1. gaseous Ti(CH3O)2Cl2: ωB97X-D3(BJ) electric dipole magnitude 4.60 D
2. gaseous MoO2(PH2)Cl: ωB97X-D3(BJ) electric dipole magnitude 2.21 D
3. gaseous RuClF(CO)3: ωB97X-D3(BJ) electric dipole magnitude 5.67 D
4. gaseous TeH(NEt2), name: (diethylamido)hydridotellurium: ωB97M-V without VV10//ωB97X-D3(BJ) permanent dipole moment (PDM) 1.04 D